- Cu2TiSe3 [C2/m, monoclinic]: QSGW with the vertex bandgap Eg (QSGW + vertex) 0.76 eV, smallest direct gap in vertex-corrected quasiparticle self-consistent GW 0.99 eV
- ScAlCO [R-3m]: TASK computed min. direct gap minus Eg (TASK mGGA) 0.78 eV
- Co4H [P-3m1]: r2SCAN+DMFT at 600 K with a fixed double counting, paramagnetic, from the conductivity under 0.5 eV DMFT plasma energy from the partial conductivity sum rule with a cutoff of 0.5 eV 5.91 eV
- Sc3PdAl3Si2 [P-62m, hexagonal]: r²SCAN incompressibility 115 GPa
- K2Hg3Ge2Se8 [Aea2]: TASK computed min. direct gap minus Eg (TASK mGGA) 0.42 eV
- Zr3RhO [Cmcm]: r²SCAN thermal-conductivity-weighted median phonon mean free path at 300 K from r2SCAN BTE calculations 28.2 nm, four-phonon contribution to the total scattering rate of heat-carrying phonons at 300 K (BTE, r2SCAN) 5.2 %
- wurtzstannite Cu2ZnGeS4: r2SCAN+rVV10 shear modulus μ 37 GPa, Young modulus 97 GPa
- TlNb12As4Te12 [Cm, monoclinic]: r2SCAN+rVV10 total magnetic moment per atom 0.00 μ_B/atom
- normal spinel MgAl2O4: a photodiode's simulation (drift-diffusion, with HSE06's gap and AMSET on r2SCAN's bands) bandwidth-efficiency product (BEP) 0.00 GHz, quantum efficiency at a wavelength of 193 nm 0.00 %
- Nb3SiC [Cmcm, orthorhombic]: r2SCAN+rVV10 incompressibility 235 GPa
- Sc4Se3S2 [C2/m]: r²SCAN r2SCAN electron-phonon resistivity at 300 K in the lowest-resistivity direction, including any SOC correction 47.13 uOhm cm
- Y3MnO7 [C2221]: r²SCAN (remark: without LO-TO splitting) top zone-centre optical mode 685 cm⁻¹